{"compound": "rhombohedral CuInCr2Se6", "space_group": "R3, #146", "method": "PBE", "net spin moment [μ_B/atom]": 0.4}